compound & symmetry & system & theory & remark & result \\
\hline
BMn$_{6}$P & C2 & (20-1) facet & RPBE & on (20−1), next to B and Mn & E$_{ads}$(dissociated N$_{2}$, adjacent fragments, RPBE) -0.47 eV \\
Ca3Sn2O7 & Cmc21 & - & mBJ & - & calculated difference between the lowest direct gap and the fundamental band gap in mBJ 0.03 eV \\
MgS$_{4}$Zn$_{3}$ & I-42m & - & r2SCAN & - & average volume per atom 20.3 Å3/atom \\
CoNi$_{8}$ & I4/mmm & (110) facet & r2SCAN+rVV10 & - & WF 4.98 eV \\
Hf$_{3}$Se & Cmcm & - & r2SCAN+rVV10 & - & modulus of elasticity in shear 53 GPa; Young's modulus (Y) 140 GPa \\
Fe$_{3}$Ga$_{2}$Mn & C2/c & - & r2SCAN & - & formation energy from the elements -0.09 eV per atom \\
Ag$_{16}$BCa$_{7}$Se$_{16}$ & Cm & - & HSEsol & - & formation energy from the elements -0.82 eV per atom \\
As$_{2}$GeMg & I-42d & - & first-order quasi-harmonic phonons in HSE06 (with r2SCAN's k-mesh correction) & - & max. CLTE in any direction (300 K, HSE06) 7.2 ppm/K \\
A15 Mo3Si & Pm-3n & (111) surface & r2SCAN+rVV10 & - & WF 4.23 eV \\
GaI$_{3}$O$_{9}$ & P6$_{3}$ & - & derived from a search for surface states (r2SCAN) & - & bulk bandgap retention at the surface with a semilocal functional 82 % \\
Cd$_{8}$Mg$_{8}$O$_{15}$Se & P1 & - & r2SCANh & - & calculated bandgap energy 2.39 eV \\
Mn3Co4Ge & I4/mmm & (105) surface & r2SCAN & - & WF 4.18 eV \\